{"formula": "ZrFe4Sb", "sg": "#216", "xc": "r²SCAN", "bulk modulus K [GPa]": 152}
{"formula": "Ca3LaAu2", "sg": "#26", "xc": "r²SCAN", "bulk modulus K [GPa]": 34}
{"formula": "KMn(CN)3", "sg": "#14", "xc": "r²SCAN", "bulk modulus K [GPa]": 26}
{"formula": "Sc3IrCu2Al3", "sg": "#189", "xc": "r²SCAN", "bulk modulus K [GPa]": 113}
{"formula": "rubidium ozonide (RbO3)", "sg": "#14", "xc": "r²SCAN", "bulk modulus K [GPa]": 19}
{"formula": "Mg(NH3)2I2", "sg": "#12", "xc": "r2SCAN+rVV10", "bulk modulus K [GPa]": 16}
{"formula": "Sr6Ni2RuO12", "sg": "#12", "xc": "r2SCAN+U", "bulk modulus K [GPa]": 121}
{"formula": "MgZr6Zn", "sg": "P4/mmm", "xc": "r²SCAN", "bulk modulus K [GPa]": 87}
{"formula": "FeRhIr2", "sg": "#119", "xc": "r²SCAN", "bulk modulus K [GPa]": 290}
{"formula": "PdC10N2H10Cl2", "sg": "#2", "xc": "r2SCAN+rVV10", "bulk modulus K [GPa]": 14}
{"formula": "ScZr2Ni3", "sg": "#123", "xc": "r²SCAN", "bulk modulus K [GPa]": 124}
{"formula": "Cu2HfS3", "sg": "#12", "xc": "r²SCAN", "bulk modulus K [GPa]": 55}
{"formula": "CaCuSi2", "sg": "P21/m", "xc": "r²SCAN", "bulk modulus K [GPa]": 85}
{"formula": "CaPtAl2Si", "sg": "#107", "xc": "r²SCAN", "bulk modulus K [GPa]": 100}
{"formula": "RuSeS", "sg": "#198", "xc": "r²SCAN", "bulk modulus K [GPa]": 164}
{"formula": "Ba2In5Ge3", "sg": "P-4m2", "xc": "r²SCAN", "bulk modulus K [GPa]": 45}
{"formula": "Sr2FeNpO6", "sg": "#14", "xc": "r2SCAN+U", "bulk modulus K [GPa]": 122}
{"formula": "Ag8SnSe6", "sg": "#31", "xc": "r²SCAN", "bulk modulus K [GPa]": 41}
{"formula": "Sc4Ag2InAl", "sg": "#166", "xc": "r²SCAN", "bulk modulus K [GPa]": 83}
{"formula": "La3Ir2Cu2Si4", "sg": "Immm", "xc": "r²SCAN", "bulk modulus K [GPa]": 120}
{"formula": "DyPd2Ge", "sg": "#62", "xc": "r²SCAN", "bulk modulus K [GPa]": 129}
{"formula": "KUVO6", "sg": "#14", "xc": "r²SCAN", "bulk modulus K [GPa]": 36}
{"formula": "C10H10N8", "sg": "#14", "xc": "r2SCAN+rVV10", "bulk modulus K [GPa]": 17}
{"formula": "PbZn4SiTeO10", "sg": "#62", "xc": "r²SCAN", "bulk modulus K [GPa]": 116}
{"formula": "NaSc(SO4)2", "sg": "#12", "xc": "r²SCAN", "bulk modulus K [GPa]": 36}
{"formula": "SrLaAl3O7", "sg": "#35", "xc": "r²SCAN", "bulk modulus K [GPa]": 119}
{"formula": "ZrCoRhAl", "sg": "#216", "xc": "r²SCAN", "bulk modulus K [GPa]": 173}
{"formula": "CuZn2SeO6", "sg": "#15", "xc": "r²SCAN", "bulk modulus K [GPa]": 158}
{"formula": "BaIn7", "sg": "#123", "xc": "r²SCAN", "bulk modulus K [GPa]": 40}
{"formula": "AgMnP2O7", "sg": "P21/c", "xc": "r2SCAN+U", "bulk modulus K [GPa]": 78}
{"formula": "C14H16FeN2O6", "sg": "#14", "xc": "r2SCAN+rVV10", "bulk modulus K [GPa]": 23}
{"formula": "Sc5Rh4Ga", "sg": "#123", "xc": "r²SCAN", "bulk modulus K [GPa]": 132}